DFT results

[r2SCAN+rVV10] clean m-ZrO₂(1̄11), surface Zr atom (bonded to 6 O, and to N of the adsorbate; 1.1 Å below the adsorbate-free surface's top heavy atom; one of 4 alike) beside the adsorbed product of the step Hf(NMe2)3* → Hf(NMe2)2* + NMe2* (earlier: Hf(NMe2)4 dissociates at its bond to NMe2), surface coverage 0.75 nm⁻² (remark: the product may have lower forms): minimum Zr–O bond length = 2.08 Å, longest Zr–O bond = 2.51 Å, substrate–adsorbate bond distance d(Zr–N) = 2.13 Å